Simulation summary

P_Si at the (110) twin boundary of MnP-type NiSi, substituting on the most compressed Si site, one solute atom per 0.68 nm² by r2SCAN meta-GGA (remark: not checked against measurements) -> segregation energy relative to a substitutional site in bulk NiSi (negative = favorable segregation) 0.33 eV